First-principles data

Si2Cl6 on Co/Si-terminated CoSi(100) with preadsorbed acac (2.6 nm⁻²), 1.56 nm² cell, acac: acetylacetonate by rev-vdW-DF2 -> maximum Cl–Si bond distance in the adsorbate 2.05 Å, intra-adsorbate Si–Si bond length 2.35 Å